When the (11-20) face of rhombohedral Cu3Al4 (R-3m) (7.0 Å thick film) is calculated with PET-OMat-S (machine-learned potential), the surface formation energy is 1.15 J m⁻².